Calculated properties

formula, symmetry, method, formation energy per atom [eV atom⁻¹]
Sc₃Li₂O₅, C2/m, PBEsol, -3.06